Simulation summary

We ran r²SCAN on GaSc2N3 (Amm2) (on the lattice of GaAl2N3) and found that its electron effective mass m* is 0.56 mₑ.